Simulation summary

Q: What does MACE-MPA-0 (machine-learned potential) give for InGa2AlO6 [R3] (R3 order with 50% unlike pairs)?
A: The energy per atom referenced to the R3-ordered phase with 100% unlike pairs is 9.527 meV atom⁻¹.